Formula  System  Theory  Remark  Indium-115 quadrupolar coupling C_Q [MHz]  EFG asymmetry parameter η
a-InGaZnO (In:Ga:Zn = 1:1:4)  In atom (neighbours O at 2.11, 2.12, 2.14, 2.18 and 2.24 Å; nearest metal Zn at 3.13 Å; 2.67 Å from the defect) at interstitial H (charge +1; as a hydroxyl; nearest metals Zn at 2.4 Å, Zn at 2.4 Å, Zn at 2.4 Å, Zn at 2.6 Å and In at 2.7 Å)  LAK on r2SCAN geometries  such values missed their lab check, which had only other elements; a learned potential made the glass; includes a lasting rearrangement of the glass  274  0.30